1. Ni2Cu3Al5 (space group P4/mmm): SevenNet-l3i5 (machine-learned potential) (remark: doubtful: it relaxed to a cell whose proportions differ from the given one's by over 8%) energy of formation -0.41 eV/atom
2. ZrHfS4 (space group P4/mmm): SevenNet-0 (machine-learned potential) energy of formation -1.38 eV/atom
3. orthorhombic Fe1 Mn2 O8 V2 (space group #64): PBE+U energy of formation -2.20 eV/atom
4. hexagonal Ag3 Bi2 Cs3 (space group #187): r2SCAN meta-GGA energy of formation 0.15 eV/atom